DFT results

## monoclinic Ag2ZnSiO4 in Pc, (110) face
r2SCAN meta-GGA results
surface energy per unit area: 0.7 J/m2

## cubic AuIn intermetallic in Fm-3m, (210) face
r2SCAN meta-GGA results
surface energy per unit area: 0.6 J/m2

## RbMnAs in P4/nmm, (001) surface
r2SCAN+rVV10 results
surface energy per unit area: 0.2 J/m2

## C14 MgIr2, (20-21) face
r2SCAN meta-GGA results
surface energy per unit area: 2.1 J/m2

## triclinic vanadium sulfide V13S16 in P-1, (001) face
r2SCAN meta-GGA results
surface energy per unit area: 0.5 J/m2

## ErPt2Ga in P63/mmc, (11-20) surface
r2SCAN meta-GGA results
surface energy per unit area: 1.5 J/m2

## trigonal Sm2TaC2N in P-3m1, (01-11) face
r2SCAN meta-GGA results
surface energy per unit area: 1.2 J/m2

## tetragonal KNaNb2O6 (NKN) in P4mm, (001) face
r2SCAN meta-GGA results
remark: may be polar
surface energy per unit area: 0.8 J/m2

## monoclinic Pb8Ti15TcO39N in Cm, (010) face
r2SCAN meta-GGA results
remark: perhaps lowered by a distortion
surface energy per unit area: 1.2 J/m2

## Ba3Lu2O6 in I4/mmm, (001) surface
r2SCAN meta-GGA results
surface energy per unit area: 0.7 J/m2

## triclinic magnesium tantalum oxide Mg5Ta4O15 in P1, (-111) face
r2SCAN meta-GGA results
surface energy per unit area: 1.4 J/m2

## hexagonal barium copper antimonide Ba6CuSb2 in P-62m, (0001) face
r2SCAN meta-GGA results
surface energy per unit area: 0.4 J/m2

## cubic NbMn intermetallic in Pm-3m, (210) face, NM calculation
r2SCAN meta-GGA results
surface energy per unit area: 3.2 J/m2

## orthorhombic Ti2GeSi3 in Pmmn, (112) face
r2SCAN meta-GGA results
surface energy per unit area: 1.6 J/m2

## orthorhombic ZnUO4 (zinc monouranate) in Imma, (001) face
r2SCAN meta-GGA results
surface energy per unit area: 0.5 J/m2

## Cs15AgPd8I16Cl32 in Cm, (101) surface
r2SCAN meta-GGA results
surface energy per unit area: 0.1 J/m2

## tetragonal GeO2 (germanium(IV) oxide) in I4_1/amd, (100) face
r2SCAN meta-GGA results
surface energy per unit area: 1.1 J/m2

## orthorhombic tantalum niobium cobalt silicide Ta2NbCo3Si3 in Pnma, (012) face, NM calculation
r2SCAN meta-GGA results
surface energy per unit area: 3.1 J/m2

## orthorhombic sodium nickel aluminum oxide NaNi2AlO6 in Cmcm, (001) face, NM calculation
r2SCAN+U+rVV10 results
remark: may be polar
surface energy per unit area: 1.2 J/m2

## Ac3CBi in Pnma, (101) surface
r2SCAN meta-GGA results
surface energy per unit area: 0.6 J/m2

## hexagonal ruthenium boride Ru3B2 in P-62m, (0001) face
r2SCAN meta-GGA results
surface energy per unit area: 2.6 J/m2

## trigonal zinc tin telluride Zn35SnTe36 in P3m1, (11-20) face
r2SCAN+rVV10 results
surface energy per unit area: 0.4 J/m2

## tetragonal tantalum boride Ta3B2 in P4/mbm, (111) face
r2SCAN meta-GGA results
surface energy per unit area: 3.5 J/m2

## tetragonal magnesium cadmium beryllium sulfide Mg2Cd5Be3S10 in I-4, (111) face
r2SCAN meta-GGA results
surface energy per unit area: 0.7 J/m2

## trigonal CaCr6Te13O36 in P3, (01-12) face
r2SCAN meta-GGA results
remark: may be polar
surface energy per unit area: 0.4 J/m2

## Ti3Co4Ga in R-3m, (02-21) surface
r2SCAN meta-GGA results
surface energy per unit area: 2.7 J/m2

## tetragonal Hg3Zn3Se4S2 in P-4m2, (001) face
r2SCAN+rVV10 results
surface energy per unit area: 0.2 J/m2

## trigonal LiSbTe2 in P-3m1, (01-12) face
r2SCAN+rVV10 results
surface energy per unit area: 0.4 J/m2

## orthorhombic calcium praseodymium germanide CaPrGe3 in Cmcm, (150) face
r2SCAN meta-GGA results
surface energy per unit area: 0.7 J/m2

## PaVO5 in Pbcm, (100) surface
DFT (PBEsol) results
surface energy per unit area: 0.8 J/m2

## trigonal SrAlGeH in P3m1, (11-20) face
r2SCAN meta-GGA results
surface energy per unit area: 1.0 J/m2

## orthorhombic scandium carbide Sc3C2 in Fddd, (010) face
DFT (PBEsol) results
surface energy per unit area: 1.3 J/m2